First-principles data

When the reaction Ga-O + H2S → Ga-SH + H-O of one molecule with one Ga-O bond in Ga2O3 (amorphous) (in the transition state of attack at Ga bonded to 5 O, leaving O bonded to 3 Ga at 120° and 121° to the reacting bond, a single 1.91 Å bond selected for low TS energy) is calculated with r2SCAN+rVV10 (remark: a learned potential made the glass; other bonds change too; the attacked bond doesn't fully break), the Bader charge of the attacked Ga is 1.92 e, the Bader charge of the leaving O is -1.29 e, the Bader charge of the molecule's S is -0.50 e and the Bader charge of the transferred H is 0.57 e.